{"compound": "amorphous multicomponent oxide with In, Ga and Zn cations in a mole ratio of 4:2:3", "system": "In atom (neighbours O at 2.10, 2.19, 2.28, 2.32 and 2.42 Å; H at 1.77 Å; nearest metal Ga at 3.10 Å; 1.77 Å from the defect) at interstitial H (charge -1; as H on metal; nearest metals In at 1.8 Å, In at 2.2 Å, Zn at 2.4 Å, In at 2.5 Å and In at 3.1 Å)", "method": "HSE06 ΔSCF on r²SCAN geometries", "remark": "not checked against measurements; a learned potential made the glass; usually not the lowest form at this charge; without the cell's charged background, about 0.2 eV higher per unit of positive charge", "In 3d XPS binding energy shift vs. the mean over In atoms in the defect-free film [eV]": 0.20}
{"compound": "aqueous-phase silicon–nitrogen bond hydrolysis assisted by H₃PO₄ in silicon nitride modeled as the SiF₃-NH₂ cluster", "system": "extra explicit waters: 3, etchant: 1 M, mechanism: associative", "method": "PBE0-D3(BJ)/SMD//B3LYP-D4", "remark": "this method missed its lab check; the change with temperature is unreliable; ωB97M-V's Si-N barriers are far below those from measured etch rates", "log10 of the per-bond transition state theory rate in s⁻¹ at 80 °C in 1 M etchant": 3.8, "log10 of the per-bond transition state theory rate in s⁻¹ at 160 °C in 1 M etchant": 5.7}
{"compound": "the gas-phase reaction GeEt4 → GeEt3 + Et", "method": "CCSD(T)//PBE0-D3(BJ)", "BDE at 298 K [kJ/mol]": 325.2}
{"compound": "wurtzite GaN", "space_group": "P6₃mc, No. 186", "system": "V_Ga–Al_Ga center, charge -2, spin 1/2, about C1 symmetry, nucleus: Ga with 4 N at 1.92 to 1.97 Å, 1.92 Å from the atom with the most spin", "method": "DFT-HSE06", "remark": "the isotropic part lacks core polarization", "Fermi contact term for ⁶⁹Ga [MHz]": -103, "Ga-69 dipolar hyperfine constant A_dip (A∥ = A_iso + 2A_dip) [MHz]": 1.13}
{"compound": "gaseous ReH2⁺", "system": "quintet, cation of: rhenium dihydride", "method": "B2GP-PLYP-D3(BJ)//ωB97X-D3(BJ)", "E_elec(S=3) − E_elec(S=2) [eV]": 0.33}
{"compound": "Si(111), with one H on each top Si atom", "system": "etch step (*Si)GeCl3 + HF(g) → *SiH + GeCl3F(g) (HF breaking the last Ge-Si back bond), 1.15 nm² cell", "method": "ωB97M-V//r²SCAN+rVV10 with a CCSD(T) cluster correction", "remark": "r2SCAN+rVV10 missed its lab check on barriers", "intrinsic activation energy (relative to the adsorbed reactant) [eV]": 2.74, "transition-state energy relative to the separated reactants [eV]": 2.52, "energy barrier of the back reaction from the adsorbed products [eV]": 2.43}
{"compound": "Si₀.₂₅Ge₀.₇₅(001)-2×1:H", "system": "reaction H* + H* → H2(g) (recombinative desorption) at neighbouring atoms of two dimers in one row (Si-H and Si-H), periodic surface cell, 2.51 nm²", "method": "transition-state theory on HSE06-D3(BJ)//r²SCAN+rVV10", "remark": "r2SCAN+rVV10 missed its lab check on barriers; one random arrangement of the alloy", "log10 of the rate coefficient for crossing the barrier, in s⁻¹, at 300 °C": -6.4, "log10 of the rate coefficient for crossing the barrier, in s⁻¹, at 400 °C": -3.3, "log10 of the rate coefficient for crossing the barrier, in s⁻¹, at 500 °C": -1.1}
{"compound": "AlBrCl₂* → AlCl₂* + Br* on the Al-terminated Al₃Ti(110) surface", "method": "harmonic transition-state theory on optB88-vdW//rev-vdW-DF2", "remark": "the same calculation in rev-vdW-DF2 missed its lab check on barriers", "base-10 logarithm of the forward reaction rate constant in s⁻¹ at 200 °C": 10.9, "base-10 logarithm of the forward reaction rate constant in s⁻¹ at 300 °C": 11.2, "base-10 logarithm of the forward reaction rate constant in s⁻¹ at 400 °C": 11.4, "log10 of the site-normalized backward rate constant in s⁻¹ at unit coverages, 300 °C": 11.8, "log10 of the reactive sticking coefficient at 300 °C": 0.0}
{"compound": "SiI2N(C(CH3)(NCH3))(CH3) adsorbed on Sc/Si-terminated ScSi(010) (axes c < a < b)", "method": "rev-vdW-DF2", "remark": "the program warned about an electronic state; some starts fell apart, so it may be short-lived", "net Bader charge of the adsorbate [e]": -1.84, "adsorption-induced work function change at a coverage of one adsorbate per 1.16 nm² [eV]": 0.48, "wavenumber of the stiffest harmonic adsorbate mode [cm^-1]": 2995}
{"compound": "isolated neutral K–Xe atom pair", "system": "state: lowest found, energy reference: free atoms", "method": "scalar-relativistic LDA", "remark": "not checked against measurements", "V(r = 2 Å) [eV]": 7.756, "V(r = 2.2 Å) [eV]": 4.061, "V(r = 2.4 Å) [eV]": 2.064, "V(r = 2.6 Å) [eV]": 1.012, "V(r = 2.8 Å) [eV]": 0.472, "V(r = 3 Å) [eV]": 0.201}
{"compound": "α-cristobalite SiO₂(101) with 4.9 Q³ silanols/nm²", "system": "O atom (in C5H7HfO2; bonded to H and Hf; accepting an H bond from O, donating an H bond to O; one of 2 alike) of the adsorbed product of the step O-Hf(C5H5)(NMe2)(OH)* + H2O → O-Hf(C5H5)(OH)2* + HNMe2 (earlier: HfCp(NMe2)3 binds at O-H and loses NMe2 as HNMe2, then H2O replaces the grafted group's NMe2 with OH, releasing HNMe2), adsorbed at a surface density of 0.61 × 10¹⁴ per cm²", "method": "HSE06 ΔSCF on r²SCAN+rVV10 geometries", "remark": "its lab check passed, but had no case like this; the product may have lower forms", "O 1s core-level binding energy (CLBE, from the surface's pre-adsorption vacuum level, aligned to one measured peak) [eV]": 537.34, "ΔEB(O 1s) relative to the substrate line [eV]": -0.61}
{"compound": "cubic GaAs", "system": "Hᵢ–Hᵢ center, charge 0, Cs but nearly D2d symmetry, local vibrational mode: the highest of 4, mainly a stretch of H-H", "method": "RPBE at r²SCAN's lattice", "harmonic vibrational frequency (64-site supercell, single k-point) [cm^-1]": 4041}